{"compound": "rhombohedral Mg4 N8 Ti3 V1", "space_group": "R-3m", "method": "r2SCAN", "largest atomic moment [μB]": 0.70, "magnetisation [T]": 0.00, "size of the spin polarisation at Fermi level [%]": 0.00, "lead of parallel spins over the best other order [meV per magnetic atom]": -7}
{"compound": "tetragonal Ge5 Mn3 Ni24", "space_group": "P4/mmm", "method": "r2SCAN", "remark": "the magnetic order is undecided", "largest atomic moment [μB]": 3.55, "magnetisation [T]": 0.58, "size of the spin polarisation at Fermi level [%]": 45, "lead of parallel spins over the best other order [meV per magnetic atom]": 0.0}
{"compound": "V3AlBi", "space_group": "I4/mmm", "method": "r2SCAN+rVV10", "largest atomic moment [μB]": 1.57, "magnetisation [T]": 0.00, "size of the spin polarisation at Fermi level [%]": 0.00}
{"compound": "monoclinic O6 Ru1 Y2 Zn1", "space_group": "P2_1/m", "method": "HSE06", "remark": "the magnetic order is undecided", "largest atomic moment [μB]": 1.17, "magnetisation [T]": 0.19, "lead of parallel spins over the best other order [meV per magnetic atom]": 0.0}
{"compound": "TiRuO4", "space_group": "I41md", "method": "r2SCAN", "largest atomic moment [μB]": 0.96, "magnetisation [T]": 0.00, "size of the spin polarisation at Fermi level [%]": 0.00, "lead of parallel spins over the best other order [meV per magnetic atom]": -127.5}
{"compound": "monoclinic Cd4 Co1 Mo12 O48 Zn7", "space_group": "C2", "method": "HSE06", "remark": "the magnetic order is undecided", "largest atomic moment [μB]": 2.52, "magnetisation [T]": 0.01}
{"compound": "monoclinic Cd2 Fe1 Mg1 O8 Sn2", "space_group": "C2/m", "method": "r2SCAN+U", "remark": "the magnetic order is undecided", "largest atomic moment [μB]": 3.48, "magnetisation [T]": 0.00, "lead of parallel spins over the best other order [meV per magnetic atom]": -4}
{"compound": "triclinic In1 Ir1 O1", "space_group": "P-1", "method": "r2SCAN", "remark": "the magnetic order is undecided", "largest atomic moment [μB]": 0.26, "magnetisation [T]": 0.01, "size of the spin polarisation at Fermi level [%]": 4, "lead of parallel spins over the best other order [meV per magnetic atom]": 0.0}
{"compound": "BaRu2O6", "space_group": "P-31m", "method": "HSE06", "largest atomic moment [μB]": 1.54, "magnetisation [T]": 0.00, "lead of parallel spins over the best other order [meV per magnetic atom]": -168}
{"compound": "V2AuGe", "space_group": "P4/mmm", "method": "r2SCAN", "largest atomic moment [μB]": 1.98, "magnetisation [T]": 0.00, "size of the spin polarisation at Fermi level [%]": 0.00}
{"compound": "trigonal Ir1 Mn1 O6 Ti1", "space_group": "P-31m", "method": "r2SCAN+U", "largest atomic moment [μB]": 2.78, "magnetisation [T]": 0.00, "size of the spin polarisation at Fermi level [%]": 0.00, "lead of parallel spins over the best other order [meV per magnetic atom]": -9}
{"compound": "monoclinic Cu3 O5 V1", "space_group": "P2/m", "method": "r2SCAN+U", "largest atomic moment [μB]": 0.89, "magnetisation [T]": 0.00, "size of the spin polarisation at Fermi level [%]": 0.00}